First-principles data

formula & symmetry & theory & result \\
\hline
Nb3CoB7 & Cmcm & r2SCAN & mean atoms-in-molecules (AIM) basin volume for Nb 11.8 Å^3; mean atoms-in-molecules (AIM) basin volume for Co 8.8 Å^3; mean atoms-in-molecules (AIM) basin volume for B 7.9 Å^3 \\
tetragonal sodium calcium mercury fluoride (NaCaHgF$_6$) & P4$_2$nm & r2SCAN & mean atoms-in-molecules (AIM) basin volume for Na 8.2 Å^3; mean atoms-in-molecules (AIM) basin volume for Ca 12.1 Å^3; mean atoms-in-molecules (AIM) basin volume for Hg 16.2 Å^3; mean atoms-in-molecules (AIM) basin volume for F 16.9 Å^3 \\
cubic Ta$_2$VIr intermetallic & Fm$\bar{3}$m & r2SCAN & mean atoms-in-molecules (AIM) basin volume for Ta 14.4 Å^3; mean atoms-in-molecules (AIM) basin volume for V 11.8 Å^3; mean atoms-in-molecules (AIM) basin volume for Ir 22.0 Å^3 \\
cubic LaYCuZn intermetallic & F$\bar{4}$3m & r2SCAN & mean atoms-in-molecules (AIM) basin volume for La 24.0 Å^3; mean atoms-in-molecules (AIM) basin volume for Y 18.2 Å^3; mean atoms-in-molecules (AIM) basin volume for Cu 25.8 Å^3; mean atoms-in-molecules (AIM) basin volume for Zn 26.7 Å^3 \\
rhombohedral Ni$_3$Cu intermetallic & R$\bar{3}$m & r2SCAN & mean atoms-in-molecules (AIM) basin volume for Ni 10.7 Å^3; mean atoms-in-molecules (AIM) basin volume for Cu 10.8 Å^3 \\
orthorhombic Ba$_3$CuAu$_3$ intermetallic & Imm2 & r2SCAN & mean atoms-in-molecules (AIM) basin volume for Ba 29.7 Å^3; mean atoms-in-molecules (AIM) basin volume for Cu 21.4 Å^3; mean atoms-in-molecules (AIM) basin volume for Au 35.3 Å^3 \\
orthorhombic V$_3$SiC & Pnma & r2SCAN & mean atoms-in-molecules (AIM) basin volume for V 9.7 Å^3; mean atoms-in-molecules (AIM) basin volume for Si 17.3 Å^3; mean atoms-in-molecules (AIM) basin volume for C 10.4 Å^3 \\
tetragonal Nb$_4$WMn$_5$ intermetallic & P4/mmm & r2SCAN & mean atoms-in-molecules (AIM) basin volume for Nb 14.0 Å^3; mean atoms-in-molecules (AIM) basin volume for W 16.1 Å^3; mean atoms-in-molecules (AIM) basin volume for Mn 13.5 Å^3 \\
monoclinic CaAg$_3$Al$_3$ intermetallic & P2$_1$/m & r2SCAN & mean atoms-in-molecules (AIM) basin volume for Ca 13.7 Å^3; mean atoms-in-molecules (AIM) basin volume for Ag 24.0 Å^3; mean atoms-in-molecules (AIM) basin volume for Al 15.5 Å^3 \\
Ag2TiV2S6 & C2/m & r2SCAN & mean atoms-in-molecules (AIM) basin volume for Ag 26.9 Å^3; mean atoms-in-molecules (AIM) basin volume for Ti 8.9 Å^3; mean atoms-in-molecules (AIM) basin volume for V 9.4 Å^3; mean atoms-in-molecules (AIM) basin volume for S 24.3 Å^3 \\
UFeGa5 & P4/mmm & r2SCAN & mean atoms-in-molecules (AIM) basin volume for U 20.6 Å^3; mean atoms-in-molecules (AIM) basin volume for Fe 13.6 Å^3; mean atoms-in-molecules (AIM) basin volume for Ga 17.8 Å^3 \\
MgGa2O4 & Cm & r2SCAN & mean atoms-in-molecules (AIM) basin volume for Mg 4.5 Å^3; mean atoms-in-molecules (AIM) basin volume for Ga 7.7 Å^3; mean atoms-in-molecules (AIM) basin volume for O 12.8 Å^3 \\
V12RhGa3 & Pmmm & r2SCAN & mean atoms-in-molecules (AIM) basin volume for V 12.0 Å^3; mean atoms-in-molecules (AIM) basin volume for Rh 20.3 Å^3; mean atoms-in-molecules (AIM) basin volume for Ga 17.2 Å^3 \\
tetragonal mercury tetrathiocyanatocobaltate (HgCo(SCN)$_4$) & I$\bar{4}$ & r2SCAN & mean atoms-in-molecules (AIM) basin volume for Hg 24.1 Å^3; mean atoms-in-molecules (AIM) basin volume for Co 11.5 Å^3; mean atoms-in-molecules (AIM) basin volume for C 11.6 Å^3; mean atoms-in-molecules (AIM) basin volume for N 20.1 Å^3; mean atoms-in-molecules (AIM) basin volume for S 29.5 Å^3 \\
orthorhombic sodium silver molybdenum oxide (NaAgMoO$_4$) & Pnma & r2SCAN & mean atoms-in-molecules (AIM) basin volume for Na 8.3 Å^3; mean atoms-in-molecules (AIM) basin volume for Ag 19.4 Å^3; mean atoms-in-molecules (AIM) basin volume for Mo 10.7 Å^3; mean atoms-in-molecules (AIM) basin volume for O 15.9 Å^3 \\
triclinic C$_{24}$H$_{26}$N$_4$ & P$\bar{1}$ & r²SCAN+rVV10 & mean atoms-in-molecules (AIM) basin volume for C 11.1 Å^3; mean atoms-in-molecules (AIM) basin volume for H 6.3 Å^3; mean atoms-in-molecules (AIM) basin volume for N 13.0 Å^3 \\
K3Ac2NpTe6 & C2/m & r²SCAN+rVV10 & mean atoms-in-molecules (AIM) basin volume for K 22.8 Å^3; mean atoms-in-molecules (AIM) basin volume for Ac 27.5 Å^3; mean atoms-in-molecules (AIM) basin volume for Np 24.7 Å^3; mean atoms-in-molecules (AIM) basin volume for Te 54.3 Å^3 \\
delta-zinc dicyanoaurate & - & r2SCAN & mean atoms-in-molecules (AIM) basin volume for Zn 11.3 Å^3; mean atoms-in-molecules (AIM) basin volume for Au 28.0 Å^3; mean atoms-in-molecules (AIM) basin volume for C 11.7 Å^3; mean atoms-in-molecules (AIM) basin volume for N 20.7 Å^3 \\
hexagonal NaC$_3$O$_3$N$_3$H$_3$Cl & P6$_3$/mmc & r2SCAN & mean atoms-in-molecules (AIM) basin volume for Na 8.8 Å^3; mean atoms-in-molecules (AIM) basin volume for C 4.0 Å^3; mean atoms-in-molecules (AIM) basin volume for O 19.8 Å^3; mean atoms-in-molecules (AIM) basin volume for N 13.6 Å^3; mean atoms-in-molecules (AIM) basin volume for H 2.4 Å^3; mean atoms-in-molecules (AIM) basin volume for Cl 33.9 Å^3 \\
orthorhombic lead copper protactinium sulfide (Pb$_2$CuPaS$_5$) & Cmc2$_1$ & r2SCAN & mean atoms-in-molecules (AIM) basin volume for Pb 24.9 Å^3; mean atoms-in-molecules (AIM) basin volume for Cu 13.4 Å^3; mean atoms-in-molecules (AIM) basin volume for Pa 18.6 Å^3; mean atoms-in-molecules (AIM) basin volume for S 27.1 Å^3 \\
monoclinic calcium silver germanide (CaAgGe$_2$) & P2$_1$/m & r2SCAN & mean atoms-in-molecules (AIM) basin volume for Ca 14.5 Å^3; mean atoms-in-molecules (AIM) basin volume for Ag 20.6 Å^3; mean atoms-in-molecules (AIM) basin volume for Ge 24.9 Å^3 \\
Rb2Pd3ThS6 & Fmmm & r²SCAN+rVV10 & mean atoms-in-molecules (AIM) basin volume for Rb 27.3 Å^3; mean atoms-in-molecules (AIM) basin volume for Pd 19.9 Å^3; mean atoms-in-molecules (AIM) basin volume for Th 20.4 Å^3; mean atoms-in-molecules (AIM) basin volume for S 27.7 Å^3 \\
orthorhombic calcium rhodium arsenide (Ca$_3$RhAs$_2$) & Pnma & r2SCAN & mean atoms-in-molecules (AIM) basin volume for Ca 14.9 Å^3; mean atoms-in-molecules (AIM) basin volume for Rh 25.8 Å^3; mean atoms-in-molecules (AIM) basin volume for As 36.2 Å^3 \\
monoclinic Ca$_5$Rh$_2$Zn$_5$ intermetallic & C2/m & r2SCAN & mean atoms-in-molecules (AIM) basin volume for Ca 15.3 Å^3; mean atoms-in-molecules (AIM) basin volume for Rh 28.8 Å^3; mean atoms-in-molecules (AIM) basin volume for Zn 29.0 Å^3 \\